Calculated properties

Crystal & Symmetry & Method & Calculated band gap [eV] \\
\hline
Zn₂Al₇ & P-31m & r²SCAN & 0.00 \\